Simulation summary

NbReMo2Se8 in Pmm2, +1.5% biaxial strain in the (010) plane / DFT (r2SCAN) / density of states within about 0.4 eV of the Fermi energy 0.396 states/eV per atom
hexagonal Gd2O3 in P-3m1 / DFT (LDA) / maximum atom-resolved spin moment 6.870 μB
InAl4N5 in I-4 / DFT-PBEsol (remark: without LO-TO splitting) / highest phonon wavenumber at q = 0 (without LO–TO splitting) 702 cm^-1
MgZn5O6 in P-3m1, +1% uniaxial strain along [0001] / r2SCAN+D4 / calculated min. direct gap 1.983 eV
Cs2KMoBrF5 in I4mm, +3% biaxial strain in the (001) plane, other dimensions held / DFT-PBEsol / maximum atom-resolved spin moment 1.877 μB / elastic strain energy 6.633 meV atom⁻¹ / mean biaxial stress (tension positive) 1.367 GPa
CaSiF6 in Fm-3m / hybrid DFT (HSE06) (remark: without LO-TO splitting) / highest phonon wavenumber at q = 0 (without LO–TO splitting) 729 cm^-1
CaV2O6 in C2/m, -4.5% biaxial strain in the (001) plane, other dimensions held / DFT-PBEsol / calculated band gap 2.96 eV
AgInGeTe3S in P1 / hybrid DFT (HSE06) / calculated band gap 1.47 eV
In2Ga3NAs4 in R3m, +2% biaxial strain in the (0001) plane / hybrid DFT (HSE06) / calculated band gap 0.00 eV
RbCuTe in P63/mmc / DFT (r2SCAN) / m_e* 0.14 mₑ
AcCuF6 in C2/m, at 10 GPa / hybrid DFT (HSE06) / net spin moment 0.00 μ_B/atom
ZnWO4 in P2/c, -1% uniaxial strain along [010] / hybrid DFT (HSE06) / lowest zone-center optical phonon frequency (negative if imaginary) 86.19 cm^-1